Computed values

| Crystal | Space group | System | Method | Result |
|---|---|---|---|---|
| AuCuSn2 intermetallic | Imm2 | -1% (010) biaxial strain | PBEsol | density of electronic states g(E) within roughly 0.4 eV on either side of the Fermi level 0.344 states/eV per atom; strain energy per atom 1.967 meV atom⁻¹; average of the two in-plane principal stresses (tension taken as positive) -1.617 GPa |
| TiMoTe4 | C2/m | +2% uniaxial strain along [010], other dimensions held | rev-vdW-DF2 | density of electronic states g(E) within roughly 0.4 eV on either side of the Fermi level 0.731 states/eV per atom; strain energy per atom 3.004 meV atom⁻¹; uniaxial stress (tension positive) 1.873 GPa |